DFT results

With HSE06 on r²SCAN geometries, we obtain for an O atom (bonded to 1 In, 1 Ga and 2 Zn; 3.54 Å from the defect) at interstitial H (charge -1; as a hydroxyl; nearest metals Zn at 2.6 Å, In at 2.8 Å, Ga at 2.9 Å, Ga at 2.9 Å and In at 3.1 Å) in low-density a-InGaZnO₄ (ρ = 5.53 g/cm³) (remark: such values missed their lab check; a learned potential made the glass; it may ionize in a larger cell; metals trap two of the electrons, and in HSE06 such forms are almost never as stable as charge +1) a C_Q(¹⁷O) of 3.51 MHz.